Simulation summary

HSE run on MgHgZn2Te4 [P3m1] finished: min. optical phonon freq. at Γ (imag. as negative) = 25.68 cm⁻¹
GGA-PBEsol run on Ga5InP5Sb [P3m1], +2.4% equibiaxial strain in (0001) finished: min. optical phonon freq. at Γ (imag. as negative) = 35.86 cm⁻¹
HSE run on Pt5Pb intermetallic [Cmmm] finished: min. optical phonon freq. at Γ (imag. as negative) = 57.70 cm⁻¹
r²SCAN run on Sn2As2Te5 [Cm] finished: min. optical phonon freq. at Γ (imag. as negative) = -78.56 cm⁻¹
HISS run on Ta3Cr intermetallic [P4/mmm] finished: min. optical phonon freq. at Γ (imag. as negative) = 94.41 cm⁻¹
r²SCAN run on ordered Ag2Si0.5Ge0.5Se3 [Cm] finished: min. optical phonon freq. at Γ (imag. as negative) = 14.37 cm⁻¹
PBEsol+D4 run on H3SBr [R3m], uniaxial strain ε = -1.5% along [1-100] finished: min. optical phonon freq. at Γ (imag. as negative) = 123.4 cm⁻¹
GGA-PBEsol run on cesium copper carbide (CsCuC2) [P4/mmm] finished: min. optical phonon freq. at Γ (imag. as negative) = 27.47 cm⁻¹
r²SCAN run on rubidium gold bromide (Rb3AuBr2) [I4/mmm] finished: min. optical phonon freq. at Γ (imag. as negative) = 20.17 cm⁻¹
GGA-PBEsol run on TaRu3Ge2 [P4/mmm], -1.6% uniaxial strain along [001] finished: min. optical phonon freq. at Γ (imag. as negative) = 88.04 cm⁻¹
MACE-MPA-0 (machine-learned potential) run on HfNbRuZn intermetallic [I4/mmm], applied [001]–[110] shear of +1.12% (remark: doubtful: it relaxed to a cell whose proportions differ from the given one's by over 8%) finished: min. optical phonon freq. at Γ (imag. as negative) = 69.39 cm⁻¹
SevenNet-l3i5 (machine-learned potential) run on La2Ru3Co intermetallic [R-3m] finished: min. optical phonon freq. at Γ (imag. as negative) = -80.05 cm⁻¹
r²SCAN run on TiRuCoGa intermetallic [F-43m], under 2 GPa pressure finished: min. optical phonon freq. at Γ (imag. as negative) = 231.7 cm⁻¹
HSE run on ruthenium aluminum germanide (Ru2Al2Ge) [P-3m1] finished: min. optical phonon freq. at Γ (imag. as negative) = 98.46 cm⁻¹
GGA-PBEsol run on TiV2Ga3 intermetallic [Cmmm], uniaxial strain ε = +2.4% along [010] finished: min. optical phonon freq. at Γ (imag. as negative) = 170.7 cm⁻¹
DFT-LDA run on ordered Mg0.2Hg0.8S0.2Te0.8 [I-4m2], under 6 GPa pressure finished: min. optical phonon freq. at Γ (imag. as negative) = -35.30 cm⁻¹